First-principles data

Ti2Mn2Fe2GeSi (space group P-4m2)
functional: r2SCAN
formation energy: -0.31 eV/atom

Ca4AgSn3 (space group P4/mmm)
functional: r2SCAN
absorption of a small sphere in water (400 to 700 nm): 25 μm²/μm³
absorption of a small sphere in water (700 to 1350 nm): 7.0 μm²/μm³

ZrNiGe (space group P21/m)
functional: r2SCAN
states at the Fermi level per eV per atom of its element (Zr 4d): 0.42
states at the Fermi level per eV per atom of its element (Ni 3d): 0.30
states at the Fermi level per eV per atom of its element (Ge 4s): 0.006
states at the Fermi level per eV per atom of its element (Ge 4p): 0.094

NaBa3Eu3Si6O20 (space group Ama2)
functional: r2SCAN
other spins edge below the valence band top: 0.66 eV
other spins edge above the conduction band bottom: 3.87 eV

alluaudite-type AgMn3(H2AsO4)(AsO4)2
functional: r²SCAN+U shifted to the HSE06 gap
refractive index at long wavelengths: 1.82
electronic permittivity: 3.31
refractive index at 589 nm: 1.85
birefringence at long wavelengths: 0.030
birefringence at 589 nm: 0.031
Abbe number: 35

Y2MoO4(SeO3)2 (space group P-1)
functional: r2SCAN
bulk modulus: 82 GPa

Sr2Mg (space group I4/mmm)
functional: r2SCAN
mean Bader charge (Sr): 0.89 e
mean Bader charge (Mg): -1.78 e

Ti12Zn3Sn (space group Pmmm)
functional: r2SCAN
electrons per atom (filled shells, Sn 5p): 3.3
band centre from the Fermi level (filled shells, Sn 5p): -3.26 eV

CoP4O12 (space group P21)
functional: r²SCAN+U
field gradient Vzz (Co): 18.8 ×10²¹ V/m²
field gradient's asymmetry (Co): 0.03
quadrupole coupling size (Co): 191 MHz
highest NQR line (Co): 40.8 MHz

CaMgCu (space group P-62m)
functional: r2SCAN
plasma frequency: 4.62 eV
rms Fermi velocity: 5.85 ×10⁵ m/s
resistivity times mean free path: 14.5 ×10⁻¹⁶ Ω m²
lowest plasma frequency: 4.40 eV
highest plasma frequency: 5.04 eV
resistivity times mean free path along best axis: 12.9 ×10⁻¹⁶ Ω m²

NbW3Be8 (space group P3m1)
functional: r2SCAN
states at the Fermi level: 0.27 per eV per atom

Sr2Ag3Zn4Ga (space group P-4m2)
functional: r2SCAN
plasma frequency: 4.91 eV
rms Fermi velocity: 6.52 ×10⁵ m/s
resistivity times mean free path: 14.7 ×10⁻¹⁶ Ω m²
lowest plasma frequency: 3.96 eV
highest plasma frequency: 5.32 eV
resistivity times mean free path along best axis: 12.2 ×10⁻¹⁶ Ω m²